Simulation summary

Within HSEsol, a Re substitutional on Mn in Mn2 Ni7 Y3 in C2/m, No. 12 (1 out of 6) is found to have a DOS near EF (about ±0.4 eV) of 0.414 states/eV per atom, an electron spin polarization in an energy window around EF of -20.06 %, a net magnetic moment of the simulation cell (spin only) of 24.06 μ_B and a max. atomic spin moment ms of 3.839 μ_B.
Within SCAN+rVV10, Cl1 F5 Tl2 V1 in I4mm, No. 107 is found to have a DOS near EF (about ±0.4 eV) of 0.310 states/eV per atom, an electron spin polarization in an energy window around EF of 100 % and a max. atomic spin moment ms of 1.011 μ_B.
Cu1 Hf1 Ir1 Sc1 in F-43m, No. 216 was studied in r2SCAN, where its DOS near EF (about ±0.4 eV) equals 0.609 states/eV per atom.
A Na substitutional on Fe in Fe1 Si2 in P4/mmm, No. 123 (x_Na = 25%) was studied in r2SCAN+SOC, where its DOS near EF (about ±0.4 eV) equals 0.220 states/eV per atom, its net magnetic moment of the simulation cell (spin only) equals 2.993 μ_B, its max. atomic spin moment ms equals 1.302 μ_B and its largest magnitude of the atomic orbital moment μL equals 0.009 μ_B.
Within r2SCAN+SOC, Mo substituting for V (site 1 of 3) in V10Ga6C in P-31m (1 in 20) is found to have a DOS near EF (about ±0.4 eV) of 0.658 states/eV per atom.
As substituting for Te (3-fold site) in Rb2Cu2HfTe4 in C2/m (12.5% As) was studied in r2SCAN (remark: doubtful), where its DOS near EF (about ±0.4 eV) equals 0.226 states/eV per atom.
Within LDA, Au2 In4 Mg3 in C2/m, No. 12 is found to have a DOS near EF (about ±0.4 eV) of 0.324 states/eV per atom.
A Ga substitutional on Si (next to 3 Ge, 3 Mo, 2 Si and 1 Ta) in Ge4 Mo3 Si4 Ta1 in Pm, No. 6 (x_Ga = 12.5%) was studied in HSE06, where its DOS near EF (about ±0.4 eV) equals 0.221 states/eV per atom.
Within PBEsol, Si substituting for Sn in A15 Nb3Sn in Pm-3n (1 in 8) is found to have a DOS near EF (about ±0.4 eV) of 1.099 states/eV per atom.
Within HSE06, a C substitutional on N in Hf3 N1 Zr1 in Pm-3m, No. 221 (1 out of 8) is found to have a DOS near EF (about ±0.4 eV) of 0.742 states/eV per atom.
Within BLYP, a neutral Al antisite on the Hf site (site 1 of 2) in Al1 C2 Hf4 Te1 in P-6m2, No. 187 (32-site supercell) is found to have a DOS near EF (about ±0.4 eV) of 0.309 states/eV per atom.
A Br substitutional on Se (next to 3 Mo) in Mo3 Se6 Te2 Ti1 in Imm2, No. 44 (1 out of 12) was studied in HSEsol, where its DOS near EF (about ±0.4 eV) equals 0.159 states/eV per atom.
Within optPBE-vdW, C1 Ge1 La1 Zn2 in Cmcm, No. 63 is found to have a DOS near EF (about ±0.4 eV) of 0.409 states/eV per atom.
An In substitutional on Ga in Ga1 Ir3 Sc2 in P-3m1, No. 164 (1 out of 6) was studied in HISS (remark: doubtful), where its DOS near EF (about ±0.4 eV) equals 0.054 states/eV per atom.
Within AM05, a neutral Pt vacancy (5-fold site) in Ge4 In1 Pt3 Sr2 in P-4m2, No. 115 (30-site supercell) is found to have a DOS near EF (about ±0.4 eV) of 0.417 states/eV per atom.
Mo4 Nb1 in I4/m, No. 87 was studied in LDA, where its DOS near EF (about ±0.4 eV) equals 0.558 states/eV per atom.
Within r2SCAN, B1 Fe6 Ga2 in P31m, No. 157 is found to have a DOS near EF (about ±0.4 eV) of 0.490 states/eV per atom, an electron spin polarization in an energy window around EF of -58.62 % and a max. atomic spin moment ms of 2.760 μ_B.
Within PBEsol, CaNb11Au4 in Immm (close pair) is found to have a DOS near EF (about ±0.4 eV) of 1.038 states/eV per atom and a pair association energy (negative favors association) of -0.471 eV.
Within r2SCAN, Pd substituting for Ta in Ta2Si in I4/mcm (1 in 16) is found to have a DOS near EF (about ±0.4 eV) of 0.520 states/eV per atom.
Ag1 Mg6 Rh1 in C2/m, No. 12 was studied in HISS, where its DOS near EF (about ±0.4 eV) equals 0.270 states/eV per atom.
Al7 Nb2 Ta4 in R3m, No. 160 was studied in r2SCAN, where its DOS near EF (about ±0.4 eV) equals 0.570 states/eV per atom and its energy of mixing ΔE_mix (reference states: Ta6Al7 and Nb6Al7, both in space group R-3m) equals 1.276 meV per atom.
Within r2SCAN, an Ag substitutional on Cu in Cu1 Rh3 in I4/mmm, No. 139 (x_Ag = 10%) is found to have a DOS near EF (about ±0.4 eV) of 1.402 states/eV per atom.
Fe1 Ni1 V1 Zn3 in I4/mmm, No. 139 was studied in LDA (remark: doubtful), where its DOS near EF (about ±0.4 eV) equals 0.913 states/eV per atom, its electron spin polarization in an energy window around EF equals -39.26 % and its max. atomic spin moment ms equals 2.212 μ_B.
Ca1 O3 Ru1 in P6322, No. 182 was studied in HSEsol, where its DOS near EF (about ±0.4 eV) equals 0.406 states/eV per atom, its Hill shear modulus equals 59.37 GPa, its E_Hill equals 154.1 GPa, its c11 equals 164.1 GPa, its c12 equals 91.58 GPa and its c13 equals 67.48 GPa.
Within r2SCAN+SOC, a neutral Y antisite on the Rh site in Au1 Rh3 Y2 in R-3m, No. 166 (24-site supercell) is found to have a DOS near EF (about ±0.4 eV) of 0.729 states/eV per atom.
A neutral Y vacancy in La2 Mg1 Y1 in C2/m, No. 12 (32-site supercell) was studied in r2SCAN+SOC, where its DOS near EF (about ±0.4 eV) equals 1.240 states/eV per atom.
A neutral Hf vacancy in Hf2Pt9Bi in P4/mmm (24-atom cell) was studied in r2SCAN+SOC, where its DOS near EF (about ±0.4 eV) equals 0.518 states/eV per atom.
Within vdW-DF-cx, a Be substitutional on Al in Al1 Mn1 in Pm-3m, No. 221 (1 out of 16) is found to have a DOS near EF (about ±0.4 eV) of 1.132 states/eV per atom, an electron spin polarization in an energy window around EF of -53.14 %, a net magnetic moment of the simulation cell (spin only) of 33.03 μ_B and a max. atomic spin moment ms of 2.200 μ_B.
A Zn substitutional on B (next to 3 As and 1 P) in As1 B4 N1 P2 in Cm, No. 8 (1 out of 16) was studied in HSE06, where its DOS near EF (about ±0.4 eV) equals 0.022 states/eV per atom.
Within r2SCAN+SOC, Cd substituting for Sn in Y6CoSn2 in P31m (1 in 6) is found to have a DOS near EF (about ±0.4 eV) of 1.048 states/eV per atom.
Within MS1, a Ru substitutional on Fe in Fe1 Ir2 Mg1 in P4/mmm, No. 123 (1 out of 8) is found to have a DOS near EF (about ±0.4 eV) of 0.743 states/eV per atom, an electron spin polarization in an energy window around EF of 6.85 %, a net magnetic moment of the simulation cell (spin only) of 1.583 μ_B and a max. atomic spin moment ms of 2.501 μ_B.
Zr substituting for Ti (14-fold site) in Ti3Mo2Ni in P4/mmm (16.7% Zr) was studied in r2SCAN, where its DOS near EF (about ±0.4 eV) equals 1.059 states/eV per atom.